GaMnGe (P4/nmm), point defect Ti_Ga, 1-in-8 replacement / r2SCAN+rVV10 (remark: doubtful: it includes the strain energy of another functional's geometry) / ΔE_sub: -0.39 eV
AlAu2Ca(11-20) (R-3m), 6.7 Å slab / SG4 (remark: doubtful: it includes the strain energy of another functional's geometry) / surface energy per unit area: 1.01 J/m2
CuPdHf(110) (P4/mmm), 9.5 Å slab / r2SCAN+SOC (remark: doubtful: it includes the strain energy of another functional's geometry) / surface energy per unit area: 1.70 J/m2
TaIrSi (Pnma), Zr substituting for Ta, 1 in 8 / r2SCAN / electronic DOS in a window of about ±0.4 eV centered on the Fermi energy: 0.318 states/eV per atom
Sc4RhPd2Au (R-3m), (10-10) surface, 6.7 Å film / BEEF-vdW (remark: doubtful: it includes the strain energy of another functional's geometry) / surface energy per unit area: 1.35 J/m2
Y2Rh3Si (P63/mmc), (10-10) surface, 4.7 Å film / PBEsol / work function Φ: 3.35 eV
AuAg4 (R-3m), (10-11) surface, 4.9 Å film / HSE06 (remark: doubtful) / work function Φ: 4.41 eV
Hf3ZrS5Te3 (P3m1), Bi substituting for Te (site 3 of 3), 1 in 12 / HSE06+D3(BJ) / electronic DOS in a window of about ±0.4 eV centered on the Fermi energy: 0.166 states/eV per atom
Au5Ta (P-62m) / EAM (force field) / c44: 16.75 GPa / Hill-averaged Poisson ratio: 0.434 / polycrystalline longitudinal sound velocity: 3.107 km s⁻¹ / speed of sound (shear waves, polycrystal): 1.058 km s⁻¹ / Debye temperature from elastic constants: 138.0 K
Pt3Al (Pm-3m) / WC / V/N: 14.7 Å^3/atom
ZrNiSi (I4/mmm), (001) surface, 12.9 Å film / optB86b-vdW / electronic DOS in a window of about ±0.2 eV centered on the Fermi energy: 0.625 states/eV per atom
Zn3MgC4N8 (C2) / HSE06 / CBM effective mass: 0.77 m_e
TiPtPdAu (I-4m2), (100) surface, 3.9 Å film / r2SCAN / surface energy per unit area: 1.82 J/m2
SnNiRh2 (Fm-3m) / PBEsol+DMFT / maximum dynamically screened moment of a d shell in the paramagnetic state: 0.771 Bohr magnetons / max. d-shell μ_inst: 1.155 Bohr magnetons
Ba2TbNbO6 (I4/m) / r2SCAN+SOC / maximum local spin moment: 5.762 Bohr magnetons / highest atom-resolved orbital moment mL in absolute value: 0.366 Bohr magnetons
Ga2Ir4ScMg (P4/mmm), neutral point defect Ga_Mg, 32-atom host supercell / r2SCAN / electronic DOS in a window of about ±0.4 eV centered on the Fermi energy: 0.155 states/eV per atom
RbLiSnF6 (P312) / SevenNet-l3i5 (machine-learned potential) / VRH shear modulus G: 12.17 GPa / Young's modulus (Voigt–Reuss–Hill average): 31.55 GPa / c11: 47.13 GPa / c12: 20.63 GPa / c13: 15.69 GPa / c33: 36.78 GPa
ZnCo2Sc2(100) (Immm), 7.9 Å slab / r2SCAN / work function Φ: 3.92 eV
TeSe2 (R-3m) / optPBE-vdW (remark: doubtful: the gap is so narrow that the bands may be crossed or inverted) / theoretical electronic band gap: 0.05 eV
CuZrGe (P4/nmm), point defect Pt_Cu, 1-in-8 replacement / r2SCAN / unit-cell edge length a: 3.838 Å / c: 6.708 Å / average distance from the impurity site to the 12 nearest atoms: 2.755 Å / volume change per atom: 1.201 %
aluminium monoxycarbide(110) (I-42d), 4.7 Å slab / HSEsol / valence band maximum below the vacuum level: 5.32 eV
Co2Ge3O8(100) (C2/m), 14.3 Å slab / PBEsol / work function Φ: 4.77 eV
TiHfSc4O10 (Cm), neutral point defect Vac_Sc (site 3 of 4), 48-atom host supercell / BEEF-vdW / net magnetic moment of the simulation cell (spin only): 2.999 Bohr magnetons / maximum local spin moment: 0.592 Bohr magnetons
CdB2 (P6/mmm) / PBEsol / V/N: 10.9 Å^3/atom
GaCuMn, film, in (11-20) orientation,, approx. thickness 8 Å, Li instead of the outermost Cu / PBEsol / electronic DOS in a window of about ±0.2 eV centered on the Fermi energy: 0.739 states/eV per atom / spin polarization near the Fermi level: -55.61 % / maximum local spin moment: 3.144 Bohr magnetons
Ga2InTe3, neutral point defect Ga_Te (site 6 of 6) in a sheet, 36-atom host supercell / PBEsol (remark: doubtful) / net magnetic moment of the simulation cell (spin only): 0.500 Bohr magnetons / maximum local spin moment: 0.057 Bohr magnetons
ZnAg2SiTe4 (I-4), point defect Sb_Si, doped with 20% antimony / PBEsol (remark: doubtful) / net magnetic moment of the simulation cell (spin only): 0.241 Bohr magnetons / maximum local spin moment: 0.023 Bohr magnetons
BiScPb2O6 (R-3) / PBEsol / highest zone-center phonon frequency of the computed cell: 673.3 cm-1
AlPd3 (P4/mbm), point defect Ga_Al, 1-in-8 replacement / r2SCAN / ΔE_sub: 0.58 eV
Al5ZrSc2(100) (I4/mmm), 10.2 Å slab / mBEEF (remark: doubtful: it includes the strain energy of another functional's geometry) / surface energy per unit area: 1.33 J/m2
Ge7SbSi16 (P-3m1), far configuration / HSE06 (remark: doubtful: it includes the strain energy of another functional's geometry) / binding energy Eb of the defect pair (negative for attraction): 0.162 eV
orthorhombic copper metagermanate / optB86b-vdW+U (remark: not the ground state) / maximum local spin moment: 0.761 Bohr magnetons